Calculated properties

PBE+U run on β-cobalt(II) sulfate finished: formation enthalpy = -1.7 eV per atom; vs experimental value: formation enthalpy = -867.9 kJ/mol (298 K)
SevenNet-0+D3(BJ) (machine-learned potential) run on RbLuSe2 (R-3m), +3% uniaxial strain along [0001] finished: lowest zone-center optical phonon frequency (negative if imaginary) = 58.31 1/cm
DFT (LDA) run on Sn2SeTe (P4/mmm), +2.25% biaxial strain in the (100) plane, other dimensions held finished: energy difference ΔE with respect to the unstrained lattice = 10.84 meV per atom, mean in-plane stress σ∥ (positive = tensile) = 2.627 GPa
DFT (PBE) run on Be3MgO4 (I-42m) finished: formation enthalpy = -2.6 eV per atom
DFT (PBE) run on zinc-blende gallium antimonide, in the GaBi lattice finished: average nearest-neighbor distance = 2.789 angstrom, ⟨d⟩ from the Sb site to its 4 NNs = 2.789 angstrom
MACE-MPA-0 (machine-learned potential) run on Sr2GaNbO6 (P4/mmm, no. 123) finished: elastic stiffness c44 = 79.41 GPa
DFT (PBE) run on Sr2HfSnO6 (P4/m, no. 83) finished: hole conductivity effective mass (directional harmonic mean) = 1.157 m0
MACE-MPA-0 (machine-learned potential) run on KBaHfNbO6 (F-43m) finished: V/N = 14 A^3/atom
PET-OMAD-S (machine-learned potential) run on GeSi2O6 (C2), -0.8% biaxial strain in the (100) plane finished: energy difference ΔE with respect to the unstrained lattice = 0.422 meV per atom, mean in-plane stress σ∥ (positive = tensile) = -0.638 GPa
DFT (r2SCAN) run on Au2InGaO4 (C2/m, no. 12) finished: formation enthalpy = -1.2 eV per atom
DFT (LDA) run on Hf2Zr2AuCu (C2/m, no. 12) finished: D(E) averaged from about 0.2 eV below to about 0.2 eV above EF = 0.552 states/eV per atom
PET-OMat-S (machine-learned potential) run on Zn2SSe (P3m1, no. 156) finished: V/N = 22 A^3/atom